DFT results

Crystal & Space group & Method & N-type doping limit below the conduction-band bottom [eV] & P-type doping limit above the valence-band top [eV] \\
\hline
AgCuCdSiTe4 & I-4 & the study of doping limits (r2SCAN+rVV10, against HSE06's band edges) & 0.794 & 0.04 \\
AgCuHgGeTe4 & I-4 & the study of doping limits (r2SCAN+rVV10, against HSE06's band edges) & -0.08 & -0.05 \\
SrP3 & C2/m & the study of doping limits (r2SCAN+rVV10, against HSE06's band edges) & -0.45 & -0.49 \\
AgCu2SbS4 & I-42m & the study of doping limits (r2SCAN, against HSE06's band edges) & 0.03 & -0.72 \\
GeAs4Se8 & F-43m & the study of doping limits (r2SCAN+rVV10, against HSE06's band edges) & 0.15 & -0.02 \\
α-As2Se3 & - & the study of doping limits (r2SCAN+rVV10, against HSE06's band edges) & 0.227 & -0.08 \\
ordered Mg0.2Hg0.8Te & I-4m2 & the study of doping limits (r2SCAN+rVV10, against HSE06's band edges) & -0.42 & -0.12 \\
layered monoclinic GeS2 & - & the study of doping limits (r2SCAN+rVV10, against HSE06's band edges) & 0.014 & 0.22 \\